{"compound": "amorphous SiOₓ with x = 1.75 (modelled as Si40O70)", "system": "one N2 molecule, at one cell's bottleneck, in a ring of 7 Si and 7 O atoms, centred 1.96 Å from the nearest atom of the undisturbed glass, closest contact N to O 2.54 Å", "method": "transition-state theory on r2SCAN+rVV10", "remark": "not checked against measurements; the glass is a bond-switching model; uncertain by an order of magnitude or more; a real film may be far more permeable", "log10 of the permeability in mol/(m s Pa) (that cell's, dilute gas, 25 °C)": -32.7, "log10 of the permeability in mol/(m s Pa) (that cell's, dilute gas, 200 °C)": -26.2, "log10 of the permeability in mol/(m s Pa) (that cell's, dilute gas, 400 °C)": -22.9, "log10 of the permeability in mol/(m s Pa) (that cell's, dilute gas, 900 °C)": -19.4}